Simulation summary

CuSbTe (Pnma, orthorhombic), Mn_Cu, substitution level 1/8 by MACE-MPA-0 (machine-learned potential) → substitution energy 0.43 eV
MoFe4Pt (F-43m), Mn substituting for Mo, 1 in 4 by DFT (r2SCAN) (remark: doubtful) → substitution energy 0.13 eV
zinc-blende BeSe (F-43m, cubic), C_Be, substitution level 1/27 by DFT-PBEsol → substitution energy 6.29 eV
PbZrO3 (Imma, orthorhombic), Ga_Pb, substitution level 1/8 by BEEF-vdW (remark: doubtful: it includes the strain energy of another functional's geometry) → substitution energy 1.79 eV
HfTa4VC4 (P2/m, monoclinic), B_C (next to 2 Hf, 3 Ta and 1 V), substitution level 1/16 by r2SCAN+D3(BJ)-ATM → substitution energy 0.68 eV
MnSn2 (I4/mcm, tetragonal), Ir_Sn, substitution level 1/16 by DFT-PBEsol (remark: doubtful) → substitution energy 1.23 eV
Ni3O8 (R-3, rhombohedral), S_O (4-fold site), substitution level 1/24 by DFT-PBEsol (remark: not the ground state; doubtful) → substitution energy 0.12 eV
CuRh2O4 (I41/amd), Se substituting for O, 1 in 16 by DFT (r2SCAN) → substitution energy 2.01 eV
fluorite-type NiSi2, Bi_Ni, substitution level 1/16 by SevenNet-0 (machine-learned potential) → substitution energy 4.40 eV
B20 NiSi, Zn_Si, substitution level 1/16 by DFT (r2SCAN) → substitution energy -0.90 eV
RuIr7 (Fm-3m, cubic), Pt_Ir (next to 12 Ir), substitution level 1/28 by hybrid DFT (HSE06) → substitution energy 0.25 eV
MgNiSi (I4/mmm, tetragonal), Al_Si, substitution level 1/10 by PET-OMat-S (machine-learned potential) → substitution energy 0.63 eV
In2Ge2O7 (Fd-3m), Ca substituting for In, 1 in 8 by mBEEF (remark: doubtful: it includes the strain energy of another functional's geometry) → substitution energy -1.97 eV
VNi2Al (P4/mmm), Pd substituting for Ni, 1 in 16 by AM05 (remark: doubtful: it includes the strain energy of another functional's geometry) → substitution energy -0.07 eV
pyrite-type PbO2, Bi_Pb, substitution level 1/16 by PET-OMat-S+D3(BJ) (machine-learned potential) → substitution energy -0.73 eV
InAl4BAs6 (P3m1), Ge substituting for As (site 4 of 6), 1 in 24 by DFT (LDA) (remark: doubtful: it includes the strain energy of another functional's geometry) → substitution energy 1.29 eV
L21 TaCo2Al, As_Co, substitution level 1/16 by AM05 (remark: doubtful: it includes the strain energy of another functional's geometry) → substitution energy 2.01 eV
Na3GaF6 (R-3, rhombohedral), Pb_Ga, substitution level 1/4 by DFT-PBEsol → substitution energy 3.76 eV
TiCo6P4 (P-6m2, hexagonal), Cl_P (6-fold site), substitution level 1/12 by DFT-PBEsol → substitution energy 2.91 eV
beta-MoSi2, Re_Si, substitution level 1/18 by PET-OMAD-S (machine-learned potential) → substitution energy 2.47 eV
CsRb4I5 (R-3m), Tl substituting for Rb (site 2 of 2), 1 in 12 by DFT (LDA) (remark: doubtful: it includes the strain energy of another functional's geometry) → substitution energy 2.06 eV
Sr2Pd4ZnP3 (P-4m2), Cd substituting for Pd (site 1 of 3), 1 in 16 by DFT (r2SCAN) → substitution energy 0.79 eV
gahnite (ZnAl2O4), Ca_Zn, substitution level 1/8 by r2SCAN+rVV10 → substitution energy -1.94 eV
Y8As4P3S (R-3m), Sb substituting for P, 1 in 6 by DFT-PBEsol → substitution energy 1.42 eV